Calculated properties

Co4Cu3Ni (space group R-3m), Mn dopant on a Co site (next to 6 Co and 6 Cu), sublattice concentration 1/16; DFT-r2SCAN; electronic DOS in a window of about ±0.4 eV centered on the Fermi energy 0.795 states/eV per atom; spin polarization ratio near the Fermi energy -66.47 %; largest on-site spin moment 3.511 μB
Cr2VW (space group P4/mmm), Mo dopant on a W site, sublattice concentration 1/8; TASK; electronic DOS in a window of about ±0.4 eV centered on the Fermi energy 0.564 states/eV per atom
Co2PtTi (space group P2_1/m); DFT-r2SCAN; electronic DOS in a window of about ±0.4 eV centered on the Fermi energy 0.706 states/eV per atom; spin polarization ratio near the Fermi energy -37.47 %; largest on-site spin moment 1.761 μB
IrSn2 (space group Fm-3m), Pt dopant on a Sn site, sublattice concentration 1/16; DFT-PBEsol; electronic DOS in a window of about ±0.4 eV centered on the Fermi energy 0.451 states/eV per atom
C5TaTi3W (space group R3m), neutral C vacancy (site 4 of 5), 40 atoms per supercell; DFT-HSE06; electronic DOS in a window of about ±0.4 eV centered on the Fermi energy 0.210 states/eV per atom
rock-salt GaTe (space group Fm-3m), Sb substituting for Ga, 1 in 16; r2SCAN+SOC; electronic DOS in a window of about ±0.4 eV centered on the Fermi energy 0.388 states/eV per atom
Ge2Ir3Sc3Si (space group P31m), neutral Ir vacancy, 27 atoms per supercell; rMS-RPBEl; electronic DOS in a window of about ±0.4 eV centered on the Fermi energy 0.401 states/eV per atom
Hf8CN5 (space group Cm), neutral Hf vacancy (site 6 of 8), 28-atom cell; DFT-r2SCAN; electronic DOS in a window of about ±0.4 eV centered on the Fermi energy 0.370 states/eV per atom